{"compound": "monoclinic ditin trisulfide (Sn2S3)", "space_group": "#12", "method": "rVV10", "remark": "doubtful: it relaxed to a cell whose proportions differ from the given one's by over 8%", "lowest ω_opt(Γ) (< 0 if imaginary) [cm⁻¹]": 32.37}
{"compound": "orthorhombic AlCoIrTi", "space_group": "#47", "system": "on the lattice of TiCoNiAl", "method": "LDA", "magnetization M [μB/atom]": 0.00}
{"compound": "monoclinic NTaV2", "space_group": "#12", "method": "r2SCAN", "lowest ω_opt(Γ) (< 0 if imaginary) [cm⁻¹]": 176.0}
{"compound": "orthorhombic B4MoNbTi2", "space_group": "#38", "method": "r2SCAN", "V/N [Å3/atom]": 10.6}